MoO$_{12}$Y$_6$ [No. 148]; HSE06 hybrid DFT; computed smallest valence-to-conduction band separation at the same k-point 3.72 eV
Al2SiTe [I-42d]; HSE06 hybrid DFT; computed smallest valence-to-conduction band separation at the same k-point 1.59 eV
BrLi$_6$O$_5$P [No. 216], (110)-oriented surface; r2SCAN meta-GGA; valence band maximum below the vacuum level 6.07 eV
Ga$_2$GeSe [No. 122]; r2SCAN+rVV10; density 5.15 g cm⁻³; energy relative to the most stable decomposition products -1 meV/atom; cohesive energy 3.55 eV atom⁻¹
β-O$_3$Te; r2SCAN+rVV10; density 6.42 g cm⁻³; energy relative to the most stable decomposition products -74 meV/atom; cohesive energy 3.78 eV atom⁻¹ [measured: density 5.07 g/cm³]
Hf$_3$N$_4$Ti [No. 65], double counting: fixed, bands: pbesol, kelvin: 600; PBEsol+DMFT at 600 K with a fixed double counting, paramagnetic; gap in the paramagnetic DMFT spectral function 0.0 eV; mass renormalisation factor within DMFT 1.18; DMFT-calculated electronic heat capacity coefficient per f.u. 8.3 mJ/(mol K²); maximum persistent local magnetic moment along one axis in the paramagnetic state (DMFT) 0.24 Bohr magnetons; largest equal-time local moment along one axis in DMFT 1.512 Bohr magnetons
CdFe [No. 191]; r2SCAN meta-GGA; maximum local magnetic moment 2.93 Bohr magnetons; magnetization 0.00 T; unsigned degree of spin polarisation at E$_F$ 0.00 %; energetic preference for ferromagnetism over the lowest-lying alternative ordering -14 meV per magnetic atom
As$_3$BaCu$_5$ [No. 63]; r2SCAN meta-GGA; magnetic moment per atom 0.00 Bohr magnetons per atom